First-principles data

At the r2SCAN meta-GGA level, an excess hydrogen atom in a-TaC (average over structural models, each at its lowest-energy site) (remark: a learned potential made the glass) shows a first-neighbour distance of H of 1.98 Å and a nearest-neighbour count of H of 3.3.